Simulation summary

gaseous VCl3(NHtBu), name: (tert-butylamido)trichlorovanadium by binary-encounter-Bethe (BEB) theory on G0W0 levels//ωB97X-D3(BJ) (remark: not checked against measurements) -> k_ion (Maxwellian electrons, k_BT = 2 eV) 5e-16 m³/s, k_ion (Maxwellian electrons, k_BT = 3 eV) 4.7e-15 m³/s, k_ion (Maxwellian electrons, k_BT = 5 eV) 3.4e-14 m³/s, k_ion (Maxwellian electrons, k_BT = 10 eV) 1.9e-13 m³/s
an O vacancy near the interface of Hf0.5Zr0.5O2/SiO2 on Si(001), 2.7 Å into the amorphous Hf0.5Zr0.5O2 from interface 2, the first interface of SiO2 with Hf0.5Zr0.5O2, at a site bonded to 1 Hf + 2 Zr by TASK (remark: one site in one model; shallow levels aren't counted; includes a wider rearrangement of the stack; a lower structure may be missing) -> stable charge q for E_V ≤ E_F ≤ E_C of Si 2 e
pristine Ir(111), ordered monolayer of the carboxylic acid C7H6O2 (R-COOH → RCOO* + ½ H2, R = phenyl), 5.24 molecules per nm², 2 per cell by BEEF-vdW on rev-vdW-DF2 geometries (remark: not checked against measurements) -> WF of the uncoated surface 5.72 eV
wurtzite gallium nitride (space group P6_3mc), (Al_Ga + F_i) complex, charge 0, spin 1/2, about Cs symmetry, nucleus: N with 4 Ga at 1.92 to 1.96 Å, 2.79 Å from the atom with the most spin, mean of 2 alike by r²SCAN on HSE06 geometries (remark: this charge is never the stable one) -> ¹⁴N nuclear quadrupole coupling constant -0.54 MHz, net unpaired spin inside the atomic Voronoi polyhedron 0.017 electrons
one palladium atom incorporated substitutionally on the silicon sublattice of TiSi2 (C54 phase) 2.8 Å below the Si/Ti-terminated (131) surface, axes a < b < c by BEEF-vdW on rescaled rev-vdW-DF2 geometries (remark: the same calculation in rev-vdW-DF2 missed its lab check on pure metals) -> substitutional formation energy E_form (Pd supplied by solid palladium, Si removed to solid silicon) 0.84 eV, solute segregation energy (zero at the corresponding site 4.6 Å deep, negative where this site is more stable) -0.43 eV
H interstitial within a freestanding 1T-ZrSe2 monolayer by rev-vdW-DF2 (remark: depends on the cell's size; the same atoms are lower as another defect; one charge is never the lowest in HSE06 (negative U); such values missed their lab check) -> (+1/0) donor level above the valence band -0.11 eV, (+1/0) donor level below the conduction band 0.57 eV, CTL (+1/0) w.r.t. vacuum -5.87 eV
gaseous HfF4(NHMe2), name: (dimethylamine)tetrafluorohafnium by G0W0@ωB97X-D3(BJ)//ωB97X-D3(BJ) (remark: not checked against measurements) -> vertical ionization energy from occupied level 1 (counted from the HOMO, degenerate levels as one) 11.7 eV, vertical ionization energy from occupied level 2 (counted from the HOMO, degenerate levels as one) 13.9 eV, vertical ionization energy from occupied level 3 (counted from the HOMO, degenerate levels as one) 14.2 eV, vertical ionization energy from occupied level 4 (counted from the HOMO, degenerate levels as one) 14.4 eV, vertical ionization energy from occupied level 5 (counted from the HOMO, degenerate levels as one) 14.4 eV, vertical ionization energy from occupied level 6 (counted from the HOMO, degenerate levels as one) 14.9 eV
amorphous SiO2 with an orthorhombic Hf0.5Zr0.5O2(100) overlayer, Hf atom (bonded to 1 H at 1.90 Å and 7 O at 2.02 to 2.54 Å; bonded to the added H; 0.8 Å into the orthorhombic Hf0.5Zr0.5O2 from the interface) at an O vacancy with added 2 H (charge 0; 0.9 Å into the orthorhombic Hf0.5Zr0.5O2 from the interface) in a stack by HSE06 ΔSCF (remark: atoms' shifts narrowly missed their lab check; one small model of the interface; the alloy is an ordered stand-in; the frozen core made Hf's shifts 21% too large in test molecules) -> Hf 4f BE shift with respect to the mean line of pristine o-Hf0.5Zr0.5O2 0.32 eV
anatase TiO2 (space group I41/amd), Bi on Ti's site, charge 0, spin 1/2, about D2d symmetry, nucleus: O with 3 Ti at 1.93 to 1.95 Å, 4.83 Å from the atom with the most spin, mean of 4 alike by HSE06 hybrid DFT (remark: this charge is never the stable one) -> a_iso(¹⁷O) -1.14 MHz, axial component of the ¹⁷O hyperfine tensor, (A∥ − A_iso)/2 -1.15 MHz, ¹⁷O nuclear quadrupole coupling e²Qq/h -1.53 MHz, η_EFG 0.28, net unpaired spin inside the atomic Voronoi polyhedron 0.006 electrons, PAW-sphere p spin population of the atom 0.005 electrons
cubic boron nitride (space group F-43m), (C_N + S_N) complex, charge +1, spin 1/2, about Cs symmetry, nucleus: B with 2 N at 1.52 Å, 1 C at 1.57 Å and 1 S at 1.81 Å, 1.57 Å from the atom with the most spin by DD-PBE0 on HSE06 geometries -> isotropic ¹¹B hyperfine coupling constant 16.0 MHz, ¹¹B anisotropic hyperfine constant b (A∥ = a + 2b) 5.65 MHz, ¹¹B quadrupolar coupling constant C_Q 1.81 MHz, net unpaired spin inside the atomic Voronoi polyhedron 0.043 electrons
molybdenum cluster (n = 6) on a bare monoclinic-phase ZrO2(-111) substrate, lowest form found, unreacted with the surface by DFT (PBEsol) (remark: the same calculation in r2SCAN+rVV10 missed its lab check) -> E_f/atom, referenced to the bulk metal 2.24 eV, binding energy per atom relative to free atoms (positive = bound) 4.88 eV, E_4 + E_2 − E_N (adsorbed clusters, N the total number of atoms) 3.27 eV, E_3 + E_3 − E_N (adsorbed clusters, N the total number of atoms) 3.82 eV
(100) surface of Si0.5Ge0.5 in the 2×1 reconstruction with one Cl at each end of every dimer, etch step (*Ge)(*Si)GeCl2 + H(g) → (*Ge)GeHCl2 + *Si• (H• breaking the Ge-Si back bond, from the Ge side; once the site has reacted with 1 Cl2), at a site with one Ge that starts bonded to Cl at 2.18, Cl at 2.27, Si at 2.44 and Ge at 2.52 Å, whose 2.44 Å bond breaks, 1.22 nm² cell by transition-state theory on RPBE//r²SCAN+rVV10 (remark: r2SCAN+rVV10 missed its lab check on barriers; a lower path may exist; for an etchant aimed at that atom, though a free one may go elsewhere; includes the strain of a crowded layer; one random arrangement of the alloy; semilocal DFT tends to lower or remove radicals' barriers) -> log10 reaction rate (s⁻¹ per free site, from gas, 1 Torr, 25 °C) 0.2, log10 reaction rate (s⁻¹ per free site, from gas, 1 Torr, 250 °C) 2.5, log10 reaction rate (s⁻¹ per free site, from gas, 1 Torr, 600 °C) 3.7
Al2O3 on Al0.25Ga0.75N(0001), O atom (bonded to 3 Al at 1.84 to 1.86 Å; 2.7 Å from the defect's centre; 5.0 Å into the amorphous Al2O3 from the interface at the Ga face (0001) of Al0.25Ga0.75N) at an O vacancy (charge +2; 3.6 Å into the amorphous Al2O3 from the interface at the Ga face (0001) of Al0.25Ga0.75N) in a stack by HSE06 ΔSCF (remark: atoms' shifts narrowly missed their lab check; one small model of the interface; the glass has partly ordered; includes a wider rearrangement of the stack) -> O 1s core-level shift with respect to the mean binding energy in the interior of a-Al2O3 without the defect 1.04 eV
Rh-on-Rh(211) thermal ALD (precursor: Rh(EtCp)(1,3-CHD), reactant: O3), doses: 10 Pa for 2 s then 100 Pa for 10 s, with 5 s purges, chd: 1,3-cyclohexadiene by a mean-field microkinetic model on r²SCAN+rVV10//rev-vdW-DF2 (worse than guessing on published processes) (remark: this model missed its lab check; every site acts as a step edge in the model; the precursor already loosens a ligand as it lands; the model has no sink for the precursor's carbon, so any that stays limits growth; crowding rests on a rough rule; saturation is unsure, as dense layers rebuild the surface; the slab's lower magnetic state isn't used; self-limited growth) -> net Rh atom uptake per ALD cycle at 200 °C 2.5 atoms/nm², net Rh atom uptake per ALD cycle at 300 °C 2.7 atoms/nm², net Rh atom uptake per ALD cycle at 400 °C 2.7 atoms/nm²
HfO2/InP(001) stack (In-terminated substrate), In atom (bonded to 2 O at 2.06 to 2.32 Å and 2 P at 2.52 to 2.55 Å; 2.6 Å from the defect's centre; 0.8 Å into the InP from the interface) at interstitial H (charge +1; at the interface) in a stack by HSE06 hybrid DFT (remark: one small model of the interface) -> ground-state intrinsic atomic orbital (IAO) charge on the indium atom 0.74 e
OH-terminated m-HfO2(001) (7.6 bridging OH nm⁻²), surface Hf atom (bonded to 6 O, and to O of the adsorbate; 1.1 Å below the adsorbate-free surface's top heavy atom) beside intact adsorbed MeOH, coverage 0.95 per nm² by PBEsol ΔSCF on r²SCAN+rVV10 geometries (remark: its lab check passed, but had no case like this; less sure for a transition metal in a compound) -> ΔBE(Hf 4f7/2) vs. the substrate peak 0.06 eV